First-principles data

* surface step H2O* + Cl* → HCl* + OH* on the (0001) face of ruthenium: rev-vdW-DF2 (remark: this method missed its lab check; only an estimate, as no saddle converged; the top lies below the separated reactants or products) activation barrier from the separately adsorbed reactants 1.47 eV
* surface step MoO(OH)* + H* → MoO* + H2O* on the (321) face of molybdenum: RPBE//rev-vdW-DF2 (remark: only an estimate, as no saddle converged) activation barrier from the separately adsorbed reactants 1.32 eV